Calculated properties

At the derived from the filling of voids (a learned potential's choice of filling) level, Mn2Sn3O8 (P63mc) (element: Li) shows a gravimetric capacity when filled with Li of 22 mAh/g.

At the r2SCAN+U level, V4O7 (P-1) shows a gravimetric capacity when filled with Li of 42 mAh/g.

According to r2SCAN+U, CeNi(BO3)2 (R-3) has a gravimetric capacity when filled with Li of 83 mAh/g.

According to derived from the filling of voids (a learned potential's choice of filling), ReO3-type uranium trioxide has a gravimetric capacity when filled with Li of 91 mAh/g.

According to r2SCAN+U, Ni2V4O9 (Cc) has a gravimetric capacity when filled with Li of 57 mAh/g.

At the r²SCAN level, MgV3O9 (C2/c) shows a gravimetric capacity when filled with Li of 41 mAh/g.